Within HISS, Pt₂Cu₂Ga [No. 166] is found to have a volume of 13.9 Å³ per atom.
Within SevenNet-0 (machine-learned potential), ZrPd₂Cu [No. 139] is found to have a volume of 16.0 Å³ per atom.